Calculated properties

Crystal & System & Method & Δμ$_{z}$ per cell (TS − initial surface, z pointing out of the surface) [e Å] & Hirshfeld partial charge on the reacting silicon in the transition state [e] & Hirshfeld partial charge on the reacting fluorine in the transition state [e] & Hirshfeld partial charge on the reacting carbon in the transition state [e] & Change in supercell dipole along the outward surface normal, from the pre-reaction surface to the post-reaction surface free of gaseous products [e Å] \\
\hline
Si(100)-(2×1), with one H on each dimer atom & etch step (*Si)2(*SiH)Si• + C2F6(g) → (*Si)2(*SiH)SiF + CF3(CF2)(g) (the dangling bond taking F from C2F6), 1.18 nm² cell & r2SCAN+rVV10 & 0.10 & 0.08 & -0.16 & 0.23 & -0.12 \\